Computed values

| Crystal | System | Method | Remark | E_seg relative to a substitutional site in bulk Cu (negative if bound) [eV] |
|---|---|---|---|---|
| F solute atom at the Σ3 (112) symmetric tilt grain boundary about [1-10] in fcc Cu | most stable interstitial segregation site, A = 0.63 nm² per solute atom | r²SCAN | this method missed its lab check | -0.44 |